* HfZr2TiO8 (space group P2), +1.5% shear strain between [010] and [001]: PBEsol+U strain energy 0.420 meV per atom, τ 0.657 GPa
* VW (space group Cmmm), -3% biaxial strain in the (001) plane: CHGNet 0.3.0 (machine-learned potential) strain energy 26.16 meV per atom, average in-plane normal stress (+ tensile, − compressive) -9.127 GPa
* Au2CuSn3 (space group C2/m, monoclinic), uniaxially strained by -1% along [010]: DFT (PBE) (remark: doubtful) strain energy 0.152 meV per atom
* IrPd2NiGe2 (space group P-4m2), -2.4% uniaxial strain along [100]: MACE-MPA-0 (machine-learned potential) strain energy 1.283 meV per atom, uniaxial stress (tension positive) -1.045 GPa
* Fe3NiB2 (space group Fmm2, orthorhombic), biaxial ε∥ = +2%, (001) plane: PET-OMat-S (machine-learned potential) strain energy 8.910 meV per atom, average in-plane normal stress (+ tensile, − compressive) 7.719 GPa
* CaC2-type lanthanum carbide, uniaxially strained by +0.8% along [001]: MACE-MPA-0 (machine-learned potential) strain energy 1.153 meV per atom, uniaxial stress (tension positive) 2.661 GPa
* cubic sodium tetraselenoantimonate (space group I-43m, cubic), biaxial ε∥ = +2.4%, (001) plane: DFT (PBEsol) strain energy 3.808 meV per atom, average in-plane normal stress (+ tensile, − compressive) 0.856 GPa
* Sr2ZrTiO6 (space group Fm-3m), -3% uniaxial strain along [001]: rigid-ion Morse (force field) strain energy 9.563 meV per atom, uniaxial stress (tension positive) -8.158 GPa
* Ti2Pt2GeSi (space group Pmn21, orthorhombic), uniaxially strained by -1% along [010]: DFT (r2SCAN) strain energy 1.068 meV per atom, uniaxial stress (tension positive) -2.042 GPa
* GaAlAs2 (space group P3m1), -2.4% biaxial strain in the (0001) plane: DFT (PBEsol) strain energy 14.17 meV per atom, average in-plane normal stress (+ tensile, − compressive) -4.230 GPa
* Hf3ZrO8 (space group P-4m2, tetragonal), biaxial ε∥ = +0.8%, (110) plane: PET-OMat-S (machine-learned potential) strain energy 1.726 meV per atom, average in-plane normal stress (+ tensile, − compressive) 2.937 GPa
* defect chalcopyrite HgAl2Se4, biaxial ε∥ = -3%, (110) plane: DFT (PBEsol) strain energy 11.06 meV per atom, average in-plane normal stress (+ tensile, − compressive) -2.343 GPa
* GeSi2O6 (space group C2, monoclinic), uniaxially strained by -1% along [001]: rigid-ion Morse (force field) strain energy 0.326 meV per atom, uniaxial stress (tension positive) -0.742 GPa
* BaCu2PBr (space group I4mm, tetragonal), biaxial ε∥ = +2%, (001) plane: DFT (PBE) strain energy 4.925 meV per atom, average in-plane normal stress (+ tensile, − compressive) 1.670 GPa
* MnCo (space group P4/mmm), -3% biaxial strain in the (110) plane: WC (remark: doubtful: it includes the strain energy of another functional's geometry) strain energy 32.73 meV per atom
* ScBN2 (space group Cm, monoclinic), ε_biax = +2.4% in the (100) plane, all other strains zero: MACE-MPA-0 (machine-learned potential) strain energy 17.04 meV per atom, average in-plane normal stress (+ tensile, − compressive) 9.969 GPa
* gallium(III) antimonide, uniaxially strained by +1.5% along [110]: DFT (LDA) strain energy 1.650 meV per atom, uniaxial stress (tension positive) 1.236 GPa
* PbPt2S2Te (space group P-4m2), +1.6% biaxial strain in the (100) plane, other dimensions held: PET-OMAD-S (machine-learned potential) strain energy 4.464 meV per atom, average in-plane normal stress (+ tensile, − compressive) 1.738 GPa
* scandium orthoaluminate (space group C2/m, monoclinic), biaxial ε∥ = -1.6%, (001) plane: DFT (PBE) strain energy 6.162 meV per atom, average in-plane normal stress (+ tensile, − compressive) -5.462 GPa
* Mn6ZnSnC2 (space group P4/mmm, tetragonal), +3.6% [100] uniaxial strain, lateral dimensions fixed: DFT (PBEsol) (remark: doubtful) strain energy 17.50 meV per atom
* Sc2ZnSiO6 (space group P21/c, monoclinic), [100]–[010] shear strain: +0.75%: DFT (PBEsol) strain energy 0.137 meV per atom, τ 0.628 GPa
* titanium orthosilicate (space group Cmmm, orthorhombic), biaxial ε∥ = -1.5%, (010) plane: DFT (PBEsol) strain energy 10.81 meV per atom, average in-plane normal stress (+ tensile, − compressive) -12.52 GPa
* 4H-germanium, biaxial ε∥ = +0.75%, (0001) plane: DFT (LDA) strain energy 1.341 meV per atom, average in-plane normal stress (+ tensile, − compressive) 1.253 GPa
* Ga3Al2Sb5 (space group R3m, rhombohedral), uniaxially strained by +1.5% along [11-20]: DFT (PBE) strain energy 1.485 meV per atom, uniaxial stress (tension positive) 1.075 GPa